First-principles data

Compound; Space group; Functional; Remark; Energy of mixing ΔE_mix (reference states: Zr4Ta2C5 and Zr4Ta2Si5, both in space group C2/m) [meV per atom]
Zr4Ta2Si3C2; No. 5; SCAN; doubtful: it includes the strain energy of another functional's geometry; 203.2